{"compound": "atomic O adsorbed on hydroxylated rutile SnO2(110), with 4.7 terminal OH and 4.7 bridging OH per nm²", "system": "coverage 0.78 per nm², reacted: O2H (with OH from the surface, on Sn)", "method": "ωB97M-V//r²SCAN+rVV10", "remark": "not checked against measurements; depends on the slab's thickness; other products may be lower", "reactive adsorption energy from the gas (negative if exothermic) [eV]": -1.82}
{"compound": "SiH2(NHtBu)2 adsorbed on bare CoSi2(111), ending in a Si-Co-Si trilayer", "system": "coverage 0.91 per nm², reacted: split into SiC8H21N2 (on Co and Si) and H (on Co and Si), 1 Si-H bond opened", "method": "rev-vdW-DF2", "remark": "not checked against measurements; other products may be lower", "reactive adsorption energy from the gas (negative if exothermic) [eV]": -2.41}
{"compound": "adsorbed F2 on hydroxylated alpha-Al2O3(0001), 15.3 bridging OH/nm²", "system": "coverage 0.73 per nm², reacted: split into F (on O) and HF (with H from the surface, unbound), 1 F-F bond opened", "method": "rev-vdW-DF2//r²SCAN+rVV10", "remark": "not checked against measurements", "reactive adsorption energy from the gas (negative if exothermic) [eV]": -2.29}
{"compound": "XeF2 on the chlorinated (-111) surface of monoclinic HfO2, carrying 2.3 terminal and 6.9 bridging Cl per nm²", "system": "coverage 0.76 per nm², reacted: split into Xe (unbound) and 2 × F (on Hf), 2 Xe-F bonds opened", "method": "rev-vdW-DF2//r²SCAN+rVV10", "remark": "not checked against measurements; other products may be lower", "reactive adsorption energy from the gas (negative if exothermic) [eV]": -3.10}
{"compound": "AlMe3 adsorbed on fluorinated bixbyite In2O3(111), with 3.4 bridging F per nm²", "system": "coverage 0.56 per nm², reacted: split into AlC2H6 (on F) and CH3 (on O), 1 Al-C bond opened", "method": "r²SCAN+rVV10", "remark": "not checked against measurements; electrons probably enter the slab's conduction band, so it's sensitive to the cell and method; counts from the monomer, though the vapour can be largely dimers; other products may be lower", "reactive adsorption energy from the gas (negative if exothermic) [eV]": -2.34}
{"compound": "HI on clean NiAl(110)", "system": "coverage 1.08 per nm², reacted: split into I (on Al and Ni) and H (on Ni), 1 I-H bond opened", "method": "RPBE", "remark": "the same calculation in r2SCAN+rVV10 missed its lab check; other products may be lower", "reactive adsorption energy from the gas (negative if exothermic) [eV]": -1.34}
{"compound": "adsorption structure of H2O on dehydrated a-SiO2 bearing 1.4 free OH nm⁻² and strained, surface-exposed silicon atoms", "system": "coverage 0.69 per nm², reacted: split into OH (on Si) and H (on O), 1 O-H bond opened", "method": "RPBE-D3//r²SCAN+rVV10", "remark": "the same calculation in r2SCAN+rVV10 missed its lab check; one small patch, and a learned potential made the glass; the surface is metastable, as it has a lower form; other products may be lower", "reactive adsorption energy from the gas (negative if exothermic) [eV]": -1.67}
{"compound": "SiH3Cl adsorbed on bare Mo(110)", "system": "coverage 0.89 per nm², reacted: split into SiH2 (on Mo), H (on Mo) and Cl (on Mo), 1 Si-H and 1 Si-Cl bonds opened", "method": "RPBE", "remark": "the same calculation in r2SCAN+rVV10 missed its lab check; other products may be lower", "reactive adsorption energy from the gas (negative if exothermic) [eV]": -3.03}
{"compound": "SiCl4 on hydroxylated wz-ZnO(0001) with 5.6 nm⁻² bridging OH", "system": "coverage 0.92 per nm², reacted: split into SiCl3 (on O) and Cl (on Zn), 1 Si-Cl bond opened", "method": "HSE06-D3//r²SCAN+rVV10", "remark": "not checked against measurements; the slab has an unscreened polarization field; other products may be lower", "reactive adsorption energy from the gas (negative if exothermic) [eV]": -3.79}
{"compound": "H2S on clean Rh(111)", "system": "coverage 1.01 per nm², reacted: split into S (on Rh) and 2 × H (on Rh), 2 S-H bonds opened", "method": "vdW-DF2", "remark": "the same calculation in r2SCAN+rVV10 missed its lab check; other products may be lower", "reactive adsorption energy from the gas (negative if exothermic) [eV]": -2.22}
{"compound": "HfCp2Me2 adsorbed on bare α-MoO3(010)", "system": "coverage 0.77 per nm², reacted: its Hf on 1 O, rearranged, and in the adsorbate 1 Hf-C bond opened and 1 Hf-H and 1 C-C bonds formed", "method": "RPBE-D3//r²SCAN+rVV10", "remark": "not checked against measurements; electrons probably enter the slab's conduction band, so it's sensitive to the cell and method; other products may be lower", "reactive adsorption energy from the gas (negative if exothermic) [eV]": -2.88}
{"compound": "atomic O adsorbed on hydroxylated MgO(111), with 13.1 bridging OH per nm²", "system": "coverage 1.09 per nm², reacted: O2H (with OH from the surface, on Mg)", "method": "ωB97M-V//r²SCAN+rVV10", "remark": "not checked against measurements; other products may be lower", "reactive adsorption energy from the gas (negative if exothermic) [eV]": -1.88}